Simulation summary

H interstitial near the amorphous Al$_2$O$_3$/amorphous SiO$_2$ interface (4.3 Å into the amorphous SiO2 from interface 2, bonded to 1 O at charge +1, bonded to 1 Si at charge -1) was studied in r2SCAN (remark: one site in one model; its depth differs with its charge; the same calculation in HSE06 missed its lab check), where its thermodynamic transition level ε(+1/-1) relative to the valence band maximum of amorphous Al$_2$O$_3$ equals 3.18 eV.